First-principles data

According to r2SCAN, Hf2ZnC in Cmcm has a volume of 16 Å³ per atom.
At the r2SCAN level, La2SbO2 in #139 shows a volume of 23 Å³ per atom.
At the r2SCAN level, FeNi2Pd in #139 shows a volume of 12 Å³ per atom.
According to PBE, TiTa5Sn2 in #115 has a volume of 19 Å³ per atom.